[r²SCAN] amorphous indium lanthanum oxide with In:La = 5:1 (remark: a learned potential made the glass; not checked against measurements): share of In atoms with coordination number 4 = 2 %, share of In atoms with coordination number 5 = 42 %, share of In atoms with coordination number 6 = 55 %, share of In atoms with coordination number 7 = 1 %